First-principles data

* monoclinic Na2MnCrTe4 (P2/m): hybrid DFT (HSE06) computed VBM–CBM gap 0.00 eV